Computed values

Compound  Case  Theory  Remark  Result
gas-phase reaction HF + cyclo[OSiH2OSiH2OSiH2OSiH2] → HOSiH2OSiH2OSiH2OSiH2F  second reactant: a molecular model of a siloxane ring of four Si; surface modeled: silica  ωB97X-D3(BJ)  -  entropy of the singlet transition state relative to the separated reactants at 298 K and 1 bar -143.9 J/(mol K); ZPE contribution to ΔH‡ relative to the separated reactants on the singlet surface 3.2 kJ mol⁻¹
V_O–S complex near the a-Al2O3/a-InGaZnO4 interface  0.4 angstroms inside the Al2O3 (amorphous) from interface 2  HSE  one site in one model; a nearby site is lower; a lower state of another sort isn't counted; includes a wider rearrangement of the stack; not checked against measurements  energy required to remove the S atom to a free neutral atom at fixed defect charge +1 2.74 eV